Simulation summary

crystal, symmetry, system, functional, result
FeWSi, "Ama2, No. 40", -, r2SCAN, magnetic moment 0.00 μ_B/atom
MoNSeO₇, "P1, No. 1", -, r2SCAN+rVV10, mean atomic volume 14.7 Å³/atom
BiTlKF₆, "P2₁/c, No. 14", -, r2SCAN, mean atomic volume 16.9 Å³/atom
SmLaSiO₅, "P2₁/c, No. 14", -, r2SCAN+rVV10, ΔE_f -3.66 eV/atom
Pd₆Ni₂Te, "Cmmm, No. 65", -, r2SCAN, density ρ 10.39 g/cc; energy relative to competing phases 59 meV/atom; atomisation energy per atom 4.10 eV/atom; density of states at the Fermi level 0.50 per eV per atom
InSi₆, "R3, No. 146", -, r2SCAN, density ρ 2.93 g/cc; energy relative to competing phases 166 meV/atom; atomisation energy per atom 4.18 eV/atom; density of states at the Fermi level 0.19 per eV per atom
TaBaO₃, "Pm-3m, No. 221", -, PBEsol, magnetic moment 0.00 μ_B/atom
Ga₆PdFe₅, "Immm, No. 71", NSP calculation, r2SCAN, ΔE_f 0.09 eV/atom